First-principles data

| compound | space group | case | functional | remark | result |
|---|---|---|---|---|---|
| Sc$_2$Co$_3$Ga | R$\bar{3}$m | +1% uniaxial strain along [1-100] | TASK | - | density of electronic states g(E) within roughly 0.2 eV on either side of the Fermi level 1.097 states/eV per atom |
| ordered CdSe$_{0.8}$Te$_{0.2}$ | R3m | - | Stillinger-Weber (force field) | without LO-TO splitting | ω$_{max}$(Γ) 254 1/cm |